{"compound": "V8CrMo intermetallic", "space_group": "C2/m, no. 12", "method": "HSE06", "remark": "doubtful: it relaxed to a cell whose proportions differ from the given one's by over 8%", "near-Fermi-level density of states (DOS, window half-width ≈ 0.2 eV) [states/eV per atom]": 0.824}
{"compound": "Pd2Ni2Al", "space_group": "I4/mmm", "method": "r2SCAN", "near-Fermi-level density of states (DOS, window half-width ≈ 0.2 eV) [states/eV per atom]": 0.677, "spin polarization ratio near the Fermi energy [%]": -54.02, "maximum local spin moment [Bohr magnetons]": 0.702}